Computed values

HSE06 gives Ag<sub>2</sub>InGaTe<sub>4</sub> [I-42m, No. 121] an average volume per atom of 32 A^3/atom.
r2SCAN predicts that Ta<sub>2</sub>Mo [C2/m, No. 12] has an average volume per atom of 17 A^3/atom.
PBEsol gives CrIr<sub>4</sub>Rh<sub>2</sub>Pd [P-4m2, No. 115] an average volume per atom of 14 A^3/atom.
BEEF-vdW gives Nb<sub>12</sub>Ga<sub>6</sub>BC<sub>5</sub> [P-31m, No. 162] an average volume per atom of 15 A^3/atom.
MACE-MPA-0 (machine-learned potential) predicts that CoMnS<sub>3</sub> [P2<sub>1</sub>/m, No. 11] has an average volume per atom of 16 A^3/atom.
PET-OMAD-S (machine-learned potential) gives SrPtAl<sub>2</sub>Si [I4mm, No. 107] an average volume per atom of 19 A^3/atom.
MEAM (force field) predicts that Cr<sub>5</sub>Co [Cmmm, No. 65] has an average volume per atom of 12 A^3/atom.
PBEsol predicts that SrCa<sub>3</sub>Si<sub>2</sub> [Pmc2<sub>1</sub>, No. 26] has an average volume per atom of 28 A^3/atom.